First-principles data

crystal & symmetry & method & mean atoms-in-molecules (AIM) basin volume for Gd [Å³] & mean atoms-in-molecules (AIM) basin volume for Mo [Å³] & mean atoms-in-molecules (AIM) basin volume for O [Å³] \\
\hline
GdMoO4 & I41/amd & r2SCAN+U & 14.1 & 12.6 & 15.5 \\